We ran r2SCAN+rVV10 on a Hf atom (in C6H18HfN3; bonded to 3 N, and to 3 O of the surface) of the adsorbed product of the step O-H* + Hf(NMe2)4 → O-Hf(NMe2)3* + HNMe2 on OH-terminated MgO(111) with a bridging OH density of 13.1 nm⁻² (adsorbed at a surface density of 1.09 × 10¹⁴ per cm²) (remark: the product may have lower forms) and found that its shortest Hf–N bond is 2.11 Å, its d_max(Hf–N) is 2.14 Å, its min. Hf-O bond length (to surface) is 1.99 Å, its maximum Hf–O bond distance to the substrate is 2.36 Å and its height along the surface normal, measured from the adsorbate-free slab's topmost heavy atom is 1.7 Å.
When a Hf atom (in C9H24HfN3; bonded to 3 N, and to 2 O of the surface) of the adsorbed product of the step O-H* + Hf(NEtMe)4 → O-Hf(NEtMe)3* + HNEtMe on hydroxylated monoclinic HfO2(-111), with 2.3 terminal OH and 2.3 bridging OH per nm² (coverage 0.76 per nm²) is calculated with r2SCAN+rVV10 (remark: the product may have lower forms), the shortest Hf–N bond is 2.06 Å, the d_max(Hf–N) is 2.21 Å, the min. Hf-O bond length (to surface) is 1.92 Å, the maximum Hf–O bond distance to the substrate is 2.20 Å and the height along the surface normal, measured from the adsorbate-free slab's topmost heavy atom is 0.9 Å.
We ran r2SCAN+rVV10 on a Hf atom (in C6H18HfN3; bonded to 3 N, and to P of the surface) of the adsorbed product of the step Hf(NMe2)4 → Hf(NMe2)3* + NMe2* on clean (110)-oriented InP surface (adsorbed at a surface density of 0.68 × 10¹⁴ per cm²) (remark: the product may have lower forms) and found that its shortest Hf–N bond is 1.99 Å, its d_max(Hf–N) is 2.18 Å, its Hf(adsorbate)-P(surface) bond distance is 2.60 Å and its height along the surface normal, measured from the adsorbate-free slab's topmost heavy atom is 1.7 Å.
We ran r2SCAN+rVV10 on a Hf atom (in Cl4H5HfN3Ta; bonded to 3 N, and to 4 N of the surface) of the adsorbed product of the step Hf-N-H* + TaCl5 → Hf-N-TaCl4* + HCl (earlier: HfCl4 binds at N-H and loses Cl as HCl, then NH3 replaces the grafted group's Cl with NH2, releasing HCl (three times)) on β-Si3N4 (0001) with surface densities of 6.0 nm⁻² for NH2 and 6.0 nm⁻² for NH (adsorbed at a surface density of 0.67 × 10¹⁴ per cm²) (remark: the product may have lower forms) and found that its shortest Hf–N bond is 2.13 Å, its d_max(Hf–N) is 2.24 Å, its min. Hf-N bond length (to surface) is 2.10 Å, its maximum Hf–N bond distance to the substrate is 2.60 Å and its height along the surface normal, measured from the adsorbate-free slab's topmost heavy atom is 0.6 Å.
When a Hf atom (bonded to 4 N) of gaseous tetrakis(ethylmethylamido)hafnium (Hf(NEtMe)4) (molecule in vacuo) is calculated with r2SCAN+rVV10, the shortest Hf–N bond is 2.03 Å and the d_max(Hf–N) is 2.05 Å.
When a Hf atom (in a molecule with no bond to the surface; bonded to 4 N) of intact adsorbed Hf(NEtMe)4 on α-cristobalite SiO2(101) with 4.9 single silanols per nm² (coverage 0.61 per nm²) is calculated with r2SCAN+rVV10 (remark: at best metastable, as a reacted form is lower), the shortest Hf–N bond is 2.01 Å, the d_max(Hf–N) is 2.15 Å and the height along the surface normal, measured from the adsorbate-free slab's topmost heavy atom is 3.1 Å.
We ran r2SCAN+rVV10 on a Hf atom (in C12H30HfN3; bonded to 3 N, and to 3 O of the surface) of the adsorbed product of the step O-H* + Hf(NEt2)4 → O-Hf(NEt2)3* + HNEt2 on surface-hydroxylated (0001) α-Al2O3 (areal density of bridging OH = 15.3 nm⁻²) (adsorbed at a surface density of 0.73 × 10¹⁴ per cm²) (remark: the product may have lower forms) and found that its shortest Hf–N bond is 2.07 Å, its d_max(Hf–N) is 2.14 Å, its min. Hf-O bond length (to surface) is 2.05 Å, its maximum Hf–O bond distance to the substrate is 2.41 Å and its height along the surface normal, measured from the adsorbate-free slab's topmost heavy atom is 1.8 Å.
When a Hf atom (bonded to 3 N and 2 C, and to 2 Si of the surface) of intact adsorbed HfCp(NMe2)3 on pristine (001) facet of C54-type TiSi2 (adsorbed at a surface density of 0.64 × 10¹⁴ per cm²) is calculated with r2SCAN+rVV10 (remark: the thin slab distorts; the surface is metastable, as it has a lower form; partly dissociated, with a bond stretched by over 18%), the shortest Hf–N bond is 2.10 Å, the d_max(Hf–N) is 2.30 Å, the shortest Hf–C bond is 2.54 Å, the d_max(Hf–C) is 2.58 Å, the min. Hf-Si bond length (to surface) is 2.78 Å and the maximum Hf–Si bond distance to the substrate is 2.95 Å.
We ran r2SCAN+rVV10 on a Hf atom (bonded to 4 N) of intact adsorbed Hf(NMe2)4 on W(110) (clean surface) (adsorbed at a surface density of 0.88 × 10¹⁴ per cm²) (remark: at best metastable, as a reacted form is lower) and found that its shortest Hf–N bond is 2.07 Å, its d_max(Hf–N) is 2.17 Å and its height along the surface normal, measured from the adsorbate-free slab's topmost heavy atom is 2.7 Å.
We ran r2SCAN+rVV10 on a Hf atom (in C9H24HfN3; bonded to 3 N, and to 2 O of the surface) of the adsorbed product of the step O-H* + Hf(NEtMe)4 → O-Hf(NEtMe)3* + HNEtMe on monoclinic ZrO2(-111) hydroxylated to 4.5 bridged OH groups/nm² (adsorbed at a surface density of 0.75 × 10¹⁴ per cm²) (remark: the product may have lower forms) and found that its shortest Hf–N bond is 2.07 Å, its d_max(Hf–N) is 2.20 Å, its min. Hf-O bond length (to surface) is 1.90 Å, its maximum Hf–O bond distance to the substrate is 2.19 Å and its height along the surface normal, measured from the adsorbate-free slab's topmost heavy atom is 1.2 Å.